First-principles data

formula & space group & system & theory & work function Φ [eV] \\
\hline
Zr3Ta2Ge3 & P63/mcm & (11-22) surface & r2SCAN & 3.86 \\
Nb$_2$CoB$_2$ & P4/mbm & (211)-oriented surface & r2SCAN & 4.20 \\
ReOs$_3$ & P6$_3$/mmc & (20$\bar{2}$1)-oriented surface & r2SCAN & 5.21 \\
KCu$_4$Te$_2$S & P4/mmm & (100)-oriented surface & PBEsol & 4.80 \\